Simulation summary

Compound & System & Theory & Remark & Result \\
\hline
clean distorted cubic-phase TaN(100) & Mo(C6H6)2 adsorbed, 1.54 nm² cell & r2SCAN+rVV10 & not checked against measurements; a lower, reacted state exists; a structure isn't fully relaxed; the ideal slab's distortion is peculiar to this cell & adsorption energy for molecular (undissociated) adsorption, negative if favorable -1.14 eV \\
OH-terminated amorphous HfO$_{2}$ (6.7 OH nm⁻²) & reaction CoCp2 → Co(C5H5)* + C5H5* (CoCp2 = bis(cyclopentadienyl)cobalt), 1.19 nm² cell & HSE06-D3(BJ)//r2SCAN+rVV10 & r2SCAN+rVV10 missed its lab check on barriers; a lower path may exist; a spin crossing wasn't calculated; a structure isn't fully relaxed; its electronic state is in doubt; one patch of a glass that a learned potential made; the path was followed in a higher electronic state; the saddle covers only part of the step & reaction barrier from the adsorbed state 1.32 eV; apparent activation energy relative to the separated reactants 0.05 eV \\
TiN(111) with a complete layer of O on the next layer's N sites and H on every third O, carrying the product of O-H* + WCl$_{5}$ → O-WCl$_{4}$* + HCl & H2 adsorbed, 0.93 nm² cell, gas at 10 Pa & transition-state theory on rev-vdW-DF2//r2SCAN+rVV10 & not checked against measurements; the precursor's own reaction is doubtful & log10 of the equilibrium fractional coverage by the intact molecule at 250 °C, ignoring reactions -11.6 \\
W (110), bare & reaction [C8H18O3P]H* + MoCl5 → [C8H18O3P]MoCl4* + HCl at a full inhibitor layer of octylphosphonic acid (bound by OctPO3H2 → PC8H18O3* + ½ H2; 5.4 per nm²), 1.48 nm² cell & optB88-vdW//r2SCAN+rVV10 & not checked against measurements; from a constrained structure, not a true saddle; the adsorbed precursor is ionized, so this holds only at about one per cell & reaction barrier from the adsorbed state 3.66 eV \\
bare Mo(110) & MoO2Cl2 adsorbed on a full inhibitor layer of (dimethylamino)dimethyl(octyl)silane (bound by SiMe2(nOct)(NMe2) → SiC12H28N* + ½ H2; 2.6 per nm²), less one molecule per cell,, 1.54 nm² cell & transition-state theory on r2SCAN+rVV10 & not checked against measurements; it binds more strongly between the inhibitors; the adsorbed precursor is ionized, so this holds only at about one per cell; with estimated vibrations & log10(ν$_{des}$ / s⁻¹) for desorption of the intact molecule at 400 °C 16.4 \\
(0001) surface of β-Si$_{3}$N$_{4}$ bearing 6.0 chlorine atoms and 6.0 NH groups per square nanometer & reaction Ru(tmm)(CO)3 → Ru(tmm)(CO)2* + CO (Ru(tmm)(CO)3 = tricarbonyl(trimethylenemethane)ruthenium), 1.50 nm² cell & optB88-vdW//r2SCAN+rVV10 & r2SCAN+rVV10 missed its lab check on barriers & reaction barrier from the adsorbed state 1.74 eV; apparent activation energy relative to the separated reactants 1.26 eV \\
methyl-functionalized amorphous SiO$_{2}$ (model of SiOCH) with 2.8 Si-CH$_{3}$/nm² and 1.4 OH/nm² & bis(1-dimethylamino-2-propoxo)copper adsorbed, 1.45 nm² cell & optB88-vdW//r2SCAN+rVV10 & not checked against measurements; one patch of a glass that a learned potential made; the slab may have a lower form & adsorption energy for molecular (undissociated) adsorption, negative if favorable -1.66 eV \\
bare Cu(100) & tricarbonyl(trimethylenemethane)ruthenium adsorbed on a full inhibitor layer of (dimethylamino)trimethylsilane (bound by SiMe3(NMe2) → SiC5H14N* + ½ H2; 2.0 per nm²), less one molecule per cell,, 1.01 nm² cell, gas at 10 Pa & transition-state theory on optB88-vdW//r2SCAN+rVV10 & not checked against measurements; with estimated vibrations & log10 of the equilibrium fractional coverage by the intact molecule at 250 °C, ignoring reactions -5.1 \\
amorphous WO3 with 4.1 OH per nm² (a model of tungsten's native oxide), carrying the product of O-H* + Mo(MeCp)(CO)2(NO) → O-Mo(CO)2(NO)* + MeCpH & reaction Mo(CO)2(NO)* + H2 → MoH(CO)2(NO)* + H* (with that H on an atom that held the fragment), 1.46 nm² cell & r2SCAN+rVV10 & one patch of a glass that a learned potential made; the precursor's own reaction is doubtful & atoms-in-molecules (AIM) charge of the reacting O atom at the transition state -1.19 e; atoms-in-molecules (AIM) charge of the reacting Mo atom at the transition state 1.64 e \\
Ru(0001), with a quarter layer of O in hcp hollows (2×2) & reaction [C4H9S]* + MoO2Cl2 → Cl* + [C4H9S]MoO2Cl at a full inhibitor layer of butanethiol (bound by BuSH → C4H9S* + ½ H2; 5.7 per nm²), less one molecule per cell,, 1.76 nm² cell & r2SCAN+rVV10 & not checked against measurements; the reference layer relaxed to a lower form; the top may be a constrained point on the way into the layer & apparent activation energy relative to the separated reactants -0.14 eV \\
(0001) facet of hexagonal La$_{2}$O$_{3}$ bearing 10.0 hydroxyl (OH) groups per square nanometer & MoCl5 adsorbed on a full inhibitor layer of aniline (bound by aniline + OH* → C6H6N* + H2O; 3.3 per nm²), less one molecule per cell,, 1.20 nm² cell & transition-state theory on rev-vdW-DF2//r2SCAN+rVV10 & not checked against measurements; the adsorbed precursor is ionized, so this holds only at about one per cell; the slab has a lower form; the surface has many forms, and lower ones may exist; with estimated vibrations & Arrhenius activation energy of molecular desorption at 400 °C 0.91 eV; lg(k$_{des}$/s⁻¹), molecular desorption, T = 250 °C 7.7; lg(k$_{des}$/s⁻¹), molecular desorption, T = 400 °C 9.7; lg(k$_{des}$/s⁻¹), molecular desorption, T = 550 °C 10.9 \\
Si$_{0.5}$Ge$_{0.5}$(100)-(2×1):H (1 H per dimer atom) & reaction MoOCl4 → MoOCl3* + Cl* (opening one of the surface's Si-Ge bonds), 1.22 nm² cell & r2SCAN+rVV10 & not checked against measurements; one random arrangement of the alloy; other bonds change too & reaction energy from the separated reactants to the adsorbed products -0.77 eV \\
NH$_{2}$- and H-passivated Si(100)-(2×1) with one of each on every dimer and the NH$_{2}$ groups lined up on a single side of the row & reaction Si-H* + MoOCl4 → Si-(MoOCl4·H)*, 1.18 nm² cell, gas at 10 Pa & transition-state theory on HSE06-D3(BJ)//r2SCAN+rVV10 & r2SCAN+rVV10 missed its lab check on sticking probabilities; an electron probably moves on adsorption; with estimated vibrations & log10 of the first-order rate constant for reaction of the adsorbed species, in s⁻¹, at 250 °C 1.5 \\
bare NiSi(010), in the setting Pnma, whose b is the shortest axis versus methylated amorphous SiO2 (a model of SiOCH), with 2.8 Si-CH3 and 1.4 OH per nm² & initial uptake of tricarbonyl(2,3-dimethylbutadiene)ruthenium with no inhibitor, precursor at 10 Pa & transition-state theory on r2SCAN+rVV10 (no better than guessing on published processes) & this method missed its lab check on sticking probabilities; first steps on ideal surfaces, not a film's selectivity; one patch of a glass that a learned potential made; the slab has a lower form; the slab may have a lower form; this approach missed its lab check on selectivity; uptake on SiOCH may be too low & base-10 logarithm of the NiSi(010)-to-SiOCH uptake rate ratio at 150 °C 13.3 \\
amorphous-like RuO$_{2}$ layer on Ru(0001) with 3.8 surface OH per nm² (modelling Ru's native oxide) & inhibitor layer of 3-hexyne (bound by hexyne → C6H10*), 1.57 nm² cell & optB88-vdW//r2SCAN+rVV10 & r2SCAN+rVV10 missed its lab check on layers' densities and losses; its electronic state is in doubt; one more molecule would fit; one patch of a glass that a learned potential made & stepwise reaction energy per added molecule for a coverage increase from 0 to 0.6 molecules/nm² -3.19 eV \\